Relaxed structures from a DFT study of a 6-layer stack of BN in Ab Ca Ab Bc Ab Bc stacking; sites lettered from the bottom, anions in capitals

They can include metastable forms, forms that only their symmetry keeps from distorting, and reference structures, such as a clean host or a free molecule. Many lattices were held, and may come from another functional.

A free-standing sheet (6 B and 6 N atoms), relaxed in r2SCAN+rVV10:
12
Lattice="2.1632 -1.2489 0 2.1632 1.2489 0 0 0 30" pbc="T T F"
N 0 0 6.835
B 1.442 0 6.837
B 0 0 10.11
N 2.884 0 10.11
N 0 0 13.37
B 1.442 0 13.37
N 1.442 0 16.63
B 2.884 0 16.63
N 0 0 19.89
B 1.442 0 19.89
N 1.442 0 23.165
B 2.884 0 23.163

A free-standing sheet (6 B and 6 N atoms), relaxed in rev-vdW-DF2:
12
Lattice="2.1726 -1.2544 0 2.1726 1.2544 0 0 0 30" pbc="T T F"
N 0 0 6.843
B 1.448 0 6.844
B 0 0 10.112
N 2.897 0 10.112
N 0 0 13.37
B 1.448 0 13.371
N 1.448 0 16.63
B 2.897 0 16.63
N 0 0 19.888
B 1.448 0 19.888
N 1.448 0 23.157
B 2.897 0 23.156

A free-standing sheet (6 B and 6 N atoms), relaxed in optB86b-vdW:
12
Lattice="2.1739 -1.2551 0 2.1739 1.2551 0 0 0 30" pbc="T T F"
N 0 0 6.874
B 1.449 0 6.874
B 0 0 10.129
N 2.899 0 10.129
N 0 0 13.375
B 1.449 0 13.376
N 1.449 0 16.624
B 2.899 0 16.624
N 0 0 19.871
B 1.449 0 19.871
N 1.449 0 23.126
B 2.899 0 23.126

A free-standing sheet (6 B and 6 N atoms), relaxed in LDA:
12
Lattice="2.156 -1.2447 0 2.156 1.2447 0 0 0 30" pbc="T T F"
N 0 0 6.93
B 1.437 0 6.932
B 0 0 10.155
N 2.875 0 10.155
N 0 0 13.384
B 1.437 0 13.385
N 1.437 0 16.616
B 2.875 0 16.616
N 0 0 19.845
B 1.437 0 19.845
N 1.437 0 23.069
B 2.875 0 23.068
